Simulation summary

## Si<sub>4</sub>O<sub>5</sub>N<sub>2</sub> in non-crystalline form, reaction Si-O + H2O → Si-OH + H-O of one molecule with one Si-O bond, at one 1.62 Å bond picked as typical, with the attacked Si bonded to 4 O, and the leaving O to 2 Si at an angle of 128° to the bond
r2SCAN on r2SCAN+rVV10 geometries results
remark: the same calculation in r2SCAN+rVV10 missed its lab check on reaction energies; a learned potential made the glass; other bonds change too
reaction energy relative to the gas-phase molecule and the pristine glass (negative = exothermic): 0.75 eV

## surface step SiHOH(ads) → SiOH(ads) + H(ads) on CsCl-structured RuSi(110) with mixed Ru/Si termination
RPBE//rev-vdW-DF2 results
remark: not checked against measurements
reaction energy for separately adsorbed reactants and products: -0.05 eV